DFT results

We ran r2SCAN+rVV10 on an antiparallel heterostructure with CdCl2 as the upper layer and GaSe as the lower layer, going from AbbA BaC to AbbA CbA stacking by sliding (sites lettered from the bottom, anions in capitals, strained to a common lattice) (remark: not checked against measurements; the shear stress is rough) and found that its peak interlayer shear stress (out of AbbA BaC stacking) is 257 MPa. When a bilayer of H-WSeTe (Se-W-Te from the bottom) sliding from AbA BcB to AbA CaC stacking (sites lettered from the bottom, anions in capitals) is calculated with LDA (remark: not checked against measurements), the peak interlayer shear stress (out of AbA BcB stacking) is 685 MPa. When a bilayer of α-In2Se3-type In2S3 (fourfold side down) sliding from AbBcA BcCaB to AbBcA CaAbC stacking (sites lettered from the bottom, anions in capitals) is calculated with rev-vdW-DF2 (remark: not checked against measurements; rough, as the gap is nearly or fully closed; a layer's own planes slip at some shifts, so it may keep its form only by symmetry), the peak interlayer shear stress (out of AbBcA BcCaB stacking) is 398 MPa.